First-principles data

[PBEsol] Ir2P in Fm-3m, r2SCAN structure (remark: the lattice has imaginary phonons at 295 K in one or more functionals): areal ballistic conductance for transport normal to the (001) plane = 0.798 ×10¹⁵ S/m², areal ballistic conductance for transport normal to the (110) plane = 0.822 ×10¹⁵ S/m², areal ballistic conductance for transport normal to the (111) plane = 0.842 ×10¹⁵ S/m²
[HSE06] B19 MoIr in Pmma, r2SCAN structure, axes b < a < c: areal ballistic conductance for transport normal to the (111) plane = 1.12 ×10¹⁵ S/m²
[r2SCAN + spin-orbit coupling] tetragonal tantalum germanide Ta5Ge3 in I4/mcm, No. 140, r2SCAN structure: areal ballistic conductance for transport normal to the (001) plane = 0.236 ×10¹⁵ S/m², areal ballistic conductance for transport normal to the (100) plane = 0.157 ×10¹⁵ S/m², areal ballistic conductance for transport normal to the (110) plane = 0.158 ×10¹⁵ S/m², areal ballistic conductance for transport normal to the (101) plane = 0.221 ×10¹⁵ S/m², areal ballistic conductance for transport normal to the (111) plane = 0.210 ×10¹⁵ S/m²
[r2SCAN] tetragonal intermetallic LaCu2Sn2 in P4/nmm, No. 129, r2SCAN structure: areal ballistic conductance for transport normal to the (001) plane = 0.329 ×10¹⁵ S/m², areal ballistic conductance for transport normal to the (100) plane = 0.479 ×10¹⁵ S/m², areal ballistic conductance for transport normal to the (110) plane = 0.461 ×10¹⁵ S/m², areal ballistic conductance for transport normal to the (101) plane = 0.467 ×10¹⁵ S/m², areal ballistic conductance for transport normal to the (111) plane = 0.455 ×10¹⁵ S/m²
[r2SCAN + spin-orbit coupling] CaCu5-type LaCu5 in P6/mmm, No. 191 (remark: not checked against measurements): areal ballistic conductance for transport normal to the (0001) plane = 0.894 ×10¹⁵ S/m², areal ballistic conductance for transport normal to the (10-10) plane = 0.571 ×10¹⁵ S/m², areal ballistic conductance for transport normal to the (11-20) plane = 0.584 ×10¹⁵ S/m², areal ballistic conductance for transport normal to the (10-11) plane = 0.820 ×10¹⁵ S/m², orientation-averaged ballistic conductance per unit area = 0.724 ×10¹⁵ S/m²
[r2SCAN + spin-orbit coupling] orthorhombic intermetallic YAu3 in Pmmn, No. 59, r2SCAN structure, axes a < c < b: areal ballistic conductance for transport normal to the (111) plane = 0.445 ×10¹⁵ S/m²
[LAK] half-Heusler MgCuSb in F-43m, No. 216, r2SCAN structure: areal ballistic conductance for transport normal to the (001) plane = 0.143 ×10¹⁵ S/m², areal ballistic conductance for transport normal to the (110) plane = 0.148 ×10¹⁵ S/m², areal ballistic conductance for transport normal to the (111) plane = 0.149 ×10¹⁵ S/m²
[LAK] tetragonal intermetallic YCu4Al8 in I4/mmm, No. 139, r2SCAN structure: areal ballistic conductance for transport normal to the (001) plane = 0.444 ×10¹⁵ S/m², areal ballistic conductance for transport normal to the (100) plane = 0.402 ×10¹⁵ S/m², areal ballistic conductance for transport normal to the (110) plane = 0.434 ×10¹⁵ S/m², areal ballistic conductance for transport normal to the (101) plane = 0.431 ×10¹⁵ S/m², areal ballistic conductance for transport normal to the (111) plane = 0.428 ×10¹⁵ S/m²
[PBEsol] tetragonal intermetallic La2Pd2Pb in P4/mbm, No. 127, r2SCAN structure: areal ballistic conductance for transport normal to the (001) plane = 0.393 ×10¹⁵ S/m², areal ballistic conductance for transport normal to the (100) plane = 0.356 ×10¹⁵ S/m², areal ballistic conductance for transport normal to the (110) plane = 0.367 ×10¹⁵ S/m², areal ballistic conductance for transport normal to the (101) plane = 0.407 ×10¹⁵ S/m², areal ballistic conductance for transport normal to the (111) plane = 0.411 ×10¹⁵ S/m²
[r2SCAN] hexagonal titanium palladium germanide TiPdGe in P-62m, No. 189, r2SCAN structure: areal ballistic conductance for transport normal to the (0001) plane = 0.159 ×10¹⁵ S/m², areal ballistic conductance for transport normal to the (10-10) plane = 0.120 ×10¹⁵ S/m², areal ballistic conductance for transport normal to the (11-20) plane = 0.123 ×10¹⁵ S/m², areal ballistic conductance for transport normal to the (10-11) plane = 0.153 ×10¹⁵ S/m²
[HSE06] tetragonal lanthanum ruthenium germanide LaRuGe3 in I4mm, No. 107, r2SCAN structure: areal ballistic conductance for transport normal to the (001) plane = 0.485 ×10¹⁵ S/m², areal ballistic conductance for transport normal to the (100) plane = 0.337 ×10¹⁵ S/m², areal ballistic conductance for transport normal to the (110) plane = 0.324 ×10¹⁵ S/m², areal ballistic conductance for transport normal to the (101) plane = 0.373 ×10¹⁵ S/m², areal ballistic conductance for transport normal to the (111) plane = 0.348 ×10¹⁵ S/m²
[r2SCAN + spin-orbit coupling] 1T-titanium(IV) selenide, r2SCAN structure (remark: without dispersion, so weakly bound layers or chains may lie too far apart; it has a gap, or nearly one, in some functional, so may be no metal; the lattice has imaginary phonons at 295 K in one or more functionals): areal ballistic conductance for transport normal to the (0001) plane = 0.0320 ×10¹⁵ S/m², areal ballistic conductance for transport normal to the (10-10) plane = 0.0990 ×10¹⁵ S/m², areal ballistic conductance for transport normal to the (11-20) plane = 0.100 ×10¹⁵ S/m², areal ballistic conductance for transport normal to the (10-11) plane = 0.0915 ×10¹⁵ S/m²
[PBEsol] trigonal lanthanum aluminum germanide LaAl2Ge2 in P-3m1, No. 164, r2SCAN structure: areal ballistic conductance for transport normal to the (0001) plane = 0.201 ×10¹⁵ S/m², areal ballistic conductance for transport normal to the (10-10) plane = 0.500 ×10¹⁵ S/m², areal ballistic conductance for transport normal to the (11-20) plane = 0.503 ×10¹⁵ S/m², areal ballistic conductance for transport normal to the (10-11) plane = 0.451 ×10¹⁵ S/m²
[LAK] orthorhombic intermetallic Y3Ru in Pnma, No. 62, r2SCAN structure, axes c < a < b: areal ballistic conductance for transport normal to the (111) plane = 0.205 ×10¹⁵ S/m²
[r2SCAN] hexagonal strontium zinc silicide SrZnSi in P63/mmc, No. 194, r2SCAN structure: areal ballistic conductance for transport normal to the (0001) plane = 0.0542 ×10¹⁵ S/m², areal ballistic conductance for transport normal to the (10-10) plane = 0.120 ×10¹⁵ S/m², areal ballistic conductance for transport normal to the (11-20) plane = 0.121 ×10¹⁵ S/m², areal ballistic conductance for transport normal to the (10-11) plane = 0.114 ×10¹⁵ S/m²
[LAK] tetragonal KNb4O5F in P4/mmm, No. 123, r2SCAN structure: areal ballistic conductance for transport normal to the (001) plane = 0.0653 ×10¹⁵ S/m², areal ballistic conductance for transport normal to the (100) plane = 0.253 ×10¹⁵ S/m², areal ballistic conductance for transport normal to the (110) plane = 0.222 ×10¹⁵ S/m², areal ballistic conductance for transport normal to the (101) plane = 0.227 ×10¹⁵ S/m², areal ballistic conductance for transport normal to the (111) plane = 0.212 ×10¹⁵ S/m²
[r2SCAN + spin-orbit coupling] hexagonal lithium zinc germanide LiZnGe in P-6m2, No. 187, r2SCAN structure: areal ballistic conductance for transport normal to the (0001) plane = 0.202 ×10¹⁵ S/m², areal ballistic conductance for transport normal to the (10-10) plane = 0.344 ×10¹⁵ S/m², areal ballistic conductance for transport normal to the (11-20) plane = 0.337 ×10¹⁵ S/m², areal ballistic conductance for transport normal to the (10-11) plane = 0.327 ×10¹⁵ S/m²
[RPBE] MgAlSi in Pnma (remark: not checked against measurements): areal ballistic conductance for transport normal to the (001) plane = 0.580 ×10¹⁵ S/m², areal ballistic conductance for transport normal to the (100) plane = 0.311 ×10¹⁵ S/m², areal ballistic conductance for transport normal to the (010) plane = 0.672 ×10¹⁵ S/m², areal ballistic conductance for transport normal to the (110) plane = 0.599 ×10¹⁵ S/m², areal ballistic conductance for transport normal to the (101) plane = 0.436 ×10¹⁵ S/m², areal ballistic conductance for transport normal to the (011) plane = 0.641 ×10¹⁵ S/m²
[HSE06] SrPdGe3 in I4mm, r2SCAN structure: areal ballistic conductance for transport normal to the (001) plane = 0.378 ×10¹⁵ S/m², areal ballistic conductance for transport normal to the (100) plane = 0.527 ×10¹⁵ S/m², areal ballistic conductance for transport normal to the (110) plane = 0.527 ×10¹⁵ S/m², areal ballistic conductance for transport normal to the (101) plane = 0.513 ×10¹⁵ S/m², areal ballistic conductance for transport normal to the (111) plane = 0.518 ×10¹⁵ S/m²
[r2SCAN + spin-orbit coupling] tetragonal intermetallic Ca5Ag3 in I4/mcm, No. 140, r2SCAN structure: areal ballistic conductance for transport normal to the (001) plane = 0.318 ×10¹⁵ S/m², areal ballistic conductance for transport normal to the (100) plane = 0.359 ×10¹⁵ S/m², areal ballistic conductance for transport normal to the (110) plane = 0.360 ×10¹⁵ S/m², areal ballistic conductance for transport normal to the (101) plane = 0.354 ×10¹⁵ S/m², areal ballistic conductance for transport normal to the (111) plane = 0.358 ×10¹⁵ S/m²
[HSE06] cubic intermetallic MgAg2In in Fm-3m, No. 225 (remark: not checked against measurements; the lattice has imaginary phonons at 295 K in one or more functionals): areal ballistic conductance for transport normal to the (001) plane = 0.611 ×10¹⁵ S/m², areal ballistic conductance for transport normal to the (110) plane = 0.605 ×10¹⁵ S/m², areal ballistic conductance for transport normal to the (111) plane = 0.631 ×10¹⁵ S/m², orientation-averaged ballistic conductance per unit area = 0.615 ×10¹⁵ S/m²
[PBEsol] L12 NbZn3 in Pm-3m (remark: not checked against measurements): areal ballistic conductance for transport normal to the (001) plane = 0.501 ×10¹⁵ S/m², areal ballistic conductance for transport normal to the (110) plane = 0.516 ×10¹⁵ S/m², areal ballistic conductance for transport normal to the (111) plane = 0.491 ×10¹⁵ S/m², orientation-averaged ballistic conductance per unit area = 0.511 ×10¹⁵ S/m²
[r2SCAN] orthorhombic niobium platinum germanide NbPtGe in Pnma, No. 62, r2SCAN structure, axes b < a < c: areal ballistic conductance for transport normal to the (001) plane = 0.394 ×10¹⁵ S/m², areal ballistic conductance for transport normal to the (100) plane = 0.366 ×10¹⁵ S/m², areal ballistic conductance for transport normal to the (010) plane = 0.362 ×10¹⁵ S/m², areal ballistic conductance for transport normal to the (110) plane = 0.357 ×10¹⁵ S/m², areal ballistic conductance for transport normal to the (101) plane = 0.380 ×10¹⁵ S/m², areal ballistic conductance for transport normal to the (011) plane = 0.359 ×10¹⁵ S/m²
[r2SCAN] simple cubic elemental antimony, r2SCAN structure (remark: without dispersion, so weakly bound layers or chains may lie too far apart; the lattice has imaginary phonons at 295 K in one or more functionals): areal ballistic conductance for transport normal to the (001) plane = 0.878 ×10¹⁵ S/m², areal ballistic conductance for transport normal to the (110) plane = 1.05 ×10¹⁵ S/m², areal ballistic conductance for transport normal to the (111) plane = 1.16 ×10¹⁵ S/m²